formula  symmetry  expt.  functional  result
BeBa3ON2  P4/mmm  -  DFT (r2SCAN)  EFG V_zz (Be) -1.61 ×10²¹ V/m²; (V_xx − V_yy)/V_zz at the Be site 0.00; absolute value of the nuclear quadrupole coupling constant of beryllium 2.06 MHz; highest Be NQR frequency 1.03 MHz; EFG V_zz (O) -1.94 ×10²¹ V/m²; (V_xx − V_yy)/V_zz at the O site 0.00
RhTl2LiBr6  P-3m1  -  r2SCAN+rVV10  minimum rhodium–bromine bond distance d_min 2.49 Å; minimum lithium–bromine bond distance d_min 2.65 Å; minimum thallium–bromine bond distance d_min 3.39 Å
NbMgTeO6  P-31c  -  DFT (r2SCAN)  Bader partial charge averaged over Mg sites 1.79 e; Bader partial charge averaged over Nb sites 2.77 e; Bader partial charge averaged over Te sites 2.95 e; Bader partial charge averaged over O sites -1.25 e
Sr2MnHfSe5  Cmc21  -  hybrid DFT (HSE06)  calculated direct gap E_g^dir 1.50 eV; calculated band gap including spin-orbit coupling 1.36 eV
Sr2MgRh3Zn4  P-4m2  -  DFT (r2SCAN)  ħω_p 3.19 eV; RMS Fermi velocity 4.25 ×10⁵ m/s; interconnect figure of merit ρλ 23.0 ×10⁻¹⁶ Ω m²; lowest plasma frequency ω_p 2.87 eV; Drude plasma energy (maximum over directions) 3.34 eV; ρλ product along the best axis 21.1 ×10⁻¹⁶ Ω m²
SmAsS  Pnma  -  DFT (r2SCAN)  formation energy per atom -1.83 eV/atom
Mn3As2  Cmc21  -  DFT (r2SCAN)  Bader partial charge averaged over Mn sites 0.83 e; Bader partial charge averaged over As sites -1.25 e
Ca3Y3MnS8  R-3m  -  DFT (r2SCAN)  Bader partial charge averaged over Ca sites 1.49 e; Bader partial charge averaged over Y sites 1.96 e; Bader partial charge averaged over Mn sites 1.27 e; Bader partial charge averaged over S sites -1.45 e
NbFe2B4  Immm  -  DFT (r2SCAN)  magnetic moment per atom 0.00 μB/atom
AuMoZr6  I4/mmm  -  DFT (r2SCAN)  EFG V_zz (Mo) -8.08 ×10²¹ V/m²; (V_xx − V_yy)/V_zz at the Mo site 0.00; absolute value of the nuclear quadrupole coupling constant of molybdenum 4.30 MHz; highest Mo NQR frequency 1.29 MHz
C15H13ClN2O3  P-1  -  r2SCAN+rVV10  number of electrons in occupied 2p states per N atom 3.3; nitrogen 2p band centre (filled states only, valence band top at zero) -5.52 eV; number of electrons in occupied 3p states per Cl atom 5.0; chlorine 3p band centre (filled states only, valence band top at zero) -3.73 eV
FeErB4  Pbam  -  DFT (r2SCAN)  bulk modulus B 206 GPa
Ca4Sr2Sb3F2  I4/mmm  -  r2SCAN+rVV10  reflectivity (450 nm) 33 %; reflectivity (550 nm) 26 %; reflectivity (633 nm) 20 %; reflectivity (650 nm) 19 %
La4PtS7  C2/m  -  DFT (r2SCAN)  Bader partial charge averaged over La sites 1.93 e; Bader partial charge averaged over Pt sites 0.19 e; Bader partial charge averaged over S sites -1.13 e
CeBiO2Cl2  P4mm  -  r2SCAN+U  magnetic moment per atom 0.17 μB/atom
MoKFr2Cl6  Fm-3m  -  r2SCAN+U+rVV10 shifted to the HSE06 gap  static refractive index n(0) 1.78; electronic part of the relative permittivity (ε_el) 3.18; real refractive index (589 nm) 1.82; ν_d 31; direct optical absorption onset E_onset at 1 μm⁻¹ 4.40 eV; calculated onset energy in excess of the band gap E_g 0.74 eV
Rh5CoSc2B2  P4/mbm  -  DFT (r2SCAN)  Bader partial charge averaged over Sc sites 1.65 e; Bader partial charge averaged over Co sites 0.31 e; Bader partial charge averaged over Rh sites -0.68 e; Bader partial charge averaged over B sites -0.12 e
SnGaRhNiLa  P4/nmm  -  DFT (r2SCAN)  number of electrons in occupied 5d states per La atom 2.1; normalized first moment of the occupied La 5d projected density of states about E_F -2.44 eV; number of electrons in occupied 4f states per La atom 0.2; normalized first moment of the occupied La 4f projected density of states about E_F -1.65 eV; number of electrons in occupied 3d states per Ni atom 8.9; normalized first moment of the occupied Ni 3d projected density of states about E_F -1.73 eV
C12H20S6  I41/a  -  r2SCAN+rVV10  minimum carbon–hydrogen bond distance d_min 1.09 Å; C–C nearest-neighbor distance 1.53 Å; minimum carbon–sulfur bond distance d_min 1.82 Å
BeS  P63mc  BeS (F-43m): band gap = 5.5 eV  hybrid DFT (HSE06)  calculated band gap E_g 4.20 eV
Ga2MgTe4  R-3m  -  r2SCAN+rVV10 shifted to the HSE06 gap  ordinary index n_o at 589 nm (E ⊥ c) 3.06; n_c(589 nm) 3.55
Zn2Ag5F12  C2/m  -  hybrid DFT (HSE06)  calculated band gap E_g 1.50 eV
Ir2Nb2Sr  I4/mmm  -  DFT (r2SCAN)  real part of the dielectric function at 633 nm 6.3; ε″(633 nm) 14
Ba3Si2As4  C2/c  -  r2SCAN+rVV10  G 25.8 GPa; tensile modulus 64.5 GPa; negative ratio of transverse to axial strain 0.25; ρ 4.69 g/cm³; hydrostatic bulk modulus 43.1 GPa; universal anisotropy 0.87